DFT results

HSE06 gives Co4Ag2AlSn (P4/mmm) (1 + 1 superlattice) (remark: doubtful: it includes the strain energy of another functional's geometry) a formation energy per atom of 0.14 eV/atom.
HSE06 gives Sc4CuAuZnAl (R3m, No. 160) (periodic 1/1 multilayer) a formation energy per atom of -0.50 eV/atom.
LAK predicts that WIr2Ga (P4/mmm) (remark: doubtful: it includes the strain energy of another functional's geometry) has a formation energy per atom of -0.41 eV/atom.
LDA predicts that NbWB4 (R3m, No. 160) (periodic 1/1 multilayer) (remark: doubtful: it includes the strain energy of another functional's geometry) has a formation energy per atom of -0.54 eV/atom.